Computed values

## HCOO on C6H6/Mo(321) at a precoverage of 1.2 C6H6/nm², surface cell area 1.67 nm²
r2SCAN+rVV10//rev-vdW-DF2 results
remark: the same calculation in rev-vdW-DF2 missed its lab check on clean surfaces
formation energy E_f with respect to gaseous H2O, CH4 and H2: -0.39 eV

## Ni(CH3CH(CH3)NC(CH3)NC(CH3)CH3)(iPr-amd) adsorbed on Al-terminated NiAl(100), iPr-amd: N,N'-diisopropylacetamidinate
r2SCAN+rVV10//rev-vdW-DF2 results
remark: the same calculation in rev-vdW-DF2 missed its lab check
formation energy referenced to solid Ni and gas-phase CH4, NH3 and H2: 11.43 eV

## Ga-on-As defect near the interface of Al2O3 on an As-terminated GaAs(001) substrate, 1.5 Å into the GaAs from interface 2, the lower As-terminated (001) face of GaAs against Al2O3, at a site bonded to 1 Al + 1 As + 2 Ga, Fermi level at the VBM of GaAs, against α-Ga and grey As
r2SCAN results
remark: one site in one model; includes a wider rearrangement of the stack; not converged with the cell's size; not checked against measurements
E_form(q = +2): 1.00 eV
E_form(q = +1): 1.00 eV

## TiCpCl2 adsorbed on Si/Ti-terminated Ti5Si3(0001)
r2SCAN+rVV10//rev-vdW-DF2 results
remark: the same calculation in rev-vdW-DF2 missed its lab check; run without spin, with rev-vdW-DF2's change with spin added; the program warned about an electronic state; an adsorbate's ring lies on the surface, and has nearly left its metal
formation energy referenced to solid Ti and gas-phase CH4, HCl and H2: -0.78 eV

## interstitial O in amorphous In-Ga-Zn oxide (In:Ga:Zn = 5:1:6), at a site where it rests at charge 0 as a peroxide ion, with O bonded to Zn at 1.97 Å, Zn at 1.99 Å, and O bonded to In at 2.15 Å, In at 2.24 Å, Fermi level at the conduction band minimum, against ½O2
HSE06 (relaxed in HSE06) results
remark: a learned potential made the glass; not checked against measurements, and a related check on crystals missed; one site in one model; a lower form of another sort isn't counted
E_form, charge state -1: 0.95 eV

## near-interfacial oxygen vacancy in the Al2O3/Si(001) system, 1.0 Å into the amorphous Al2O3 from interface 2, the lower (001) face of Si against Al2O3, at a site bonded to 2 Al + 1 Si, Fermi level at the VBM of Si, against O2 molecules
r2SCAN results
remark: one site in one model; not checked against measurements
E_form(q = +1): 5.57 eV

## atomic H adsorbed on Ni-terminated δ-Ni2Si(100) (axes b < a < c) precovered with 1.9 Cl per nm², surface cell area 1.05 nm²
RPBE//rev-vdW-DF2 results
remark: the same calculation in rev-vdW-DF2 missed its lab check on clean surfaces
E_form (ref. H2(g)): -0.07 eV
E_ads − E_ads(clean surface), positive if weaker: 0.11 eV

## SiHCl2 adsorbate on the Si-terminated (111) surface of CoSi2 precovered with 3.4 C₂H₅C₅H₄ per nm², surface cell area 1.49 nm²
optB88-vdW//rev-vdW-DF2 results
remark: the same calculation in rev-vdW-DF2 missed its lab check on clean surfaces; the layer has a lower arrangement that the search missed
formation energy E_f with respect to gaseous HCl, SiH4 and H2: -2.47 eV

## Ge on Hf's site near the interface of monoclinic HfO2(001) on amorphous SiO2, 0.5 Å into the monoclinic HfO2 from interface 2, at a site bonded to 7 O, Fermi level at the VBM of monoclinic HfO2, against Ge and hcp Hf
HISS results
remark: one site in one model; includes a wider rearrangement of the stack; a hybrid's energy for a metal is a doubtful reference; not checked against measurements
E_form(q = +1): 5.30 eV

## a Ga vacancy near the interface of HfO2 on GaN(0001), 3.5 Å into the GaN from interface 1, the Ga face, (0001), of GaN against HfO2, at a site bonded to 4 N, Fermi level at the VBM of GaN, against α-Ga
HISS results
remark: one site in one model; includes a wider rearrangement of the stack; a hybrid's energy for a metal is a doubtful reference; not checked against measurements
E_form(q = +1): 5.73 eV

## O adatom on Rh(111) with 2.5 Me-amd per nm² preadsorbed, 1.57 nm² cell, Me-amd: N,N'-dimethylacetamidinate
r2SCAN+rVV10//rev-vdW-DF2 results
remark: the same calculation in rev-vdW-DF2 missed its lab check on clean surfaces; the slab's lower magnetic state isn't used
E_form using H2O gas and H2 gas as references: 0.12 eV

## H_int in a-InGaSnZnO, In:Ga:Sn:Zn = 2:1:1:2, mean over 3 sites with 1 In + 1 Zn around the site, Fermi level at the conduction band minimum, against ½H2
HSE06 results
remark: a learned potential made the glass; not checked against measurements
defect formation energy ΔEf(q = -1) with q = -1 limited to hydride geometries: 1.17 eV